Task: estimate the HSE06 ΔSCF on r2SCAN+rVV10 geometries result for a Hf atom (bonded to 4 Cl, and to O and F of the surface) of intact adsorbed HfCl4 on fluorinated monoclinic HfO2(001) surface with 7.6 bridging F atoms per nm² (coverage 0.95 per nm²) (remark: its lab check passed, but had no case like this; one of several forms of this termination; the surface is metastable, as it has a lower form; less sure for a transition metal in a compound).
Answer: Hf 4f7/2 CLS relative to the substrate component 0.49 eV

Q: What does HSE06 ΔSCF on r2SCAN+rVV10 geometries give for a Hf atom (bonded to 4 I, and to O of the surface) of intact adsorbed HfI4 on α-cristobalite SiO2(101) with 4.9 single silanols per nm² (coverage 0.61 per nm²) (remark: not checked against measurements; less sure for a transition metal in a compound)?
A: The ΔEB(Hf 4f7/2) relative to Hf bound to 4 I in HfI4(g) is -0.56 eV.